Computed values

| crystal | symmetry | case | method | remark | result |
|---|---|---|---|---|---|
| Be3 Cd1 S3 Se1(11-20) surface | R3m, No. 160 | t_film = 5.4 Å | HSE03 | - | calculated band gap 2.50 eV |
| S2 Se2 Ti1 Zr1 | Pm, No. 6 | free-standing 2D crystal, 1-layer-thick film | r²SCAN | doubtful | electron affinity (EA) 5.50 eV |
| Al2Cu | C2/m | (100) surface, 13.4 Å film | PBE | - | γ_surf 0.85 J/m^2 |
| Hf1 O6 Sr2 Ti1 | I4/m, No. 87 | - | PBE | without LO-TO splitting | highest Γ-point phonon frequency 794 cm-1 |
| Al4 As1 Ga1 Sb4 | P1, No. 1 | Zn_Al center (site 1 of 4), sublattice concentration 1/12 | r²SCAN | doubtful | calculated largest spacing between adjacent energy levels near the Fermi level 1.269 eV |
| Ge2 Ni2 Sr1(101) surface | I4/mmm, No. 139 | t_film = 11.5 Å | PBE | - | WF 4.34 eV |
| Lu1 Os8 Sc3 | P3m1, No. 156 | - | r²SCAN | - | average volume per atom 16.7 Å³ per atom |
| C | Fd-3m | P substituting for C, 1 in 54 | PBE | - | cell parameter a 3.607 Å; ⟨d⟩ from the doped site to its 4 NNs 1.706 Å; change in average atomic volume 2.808 % |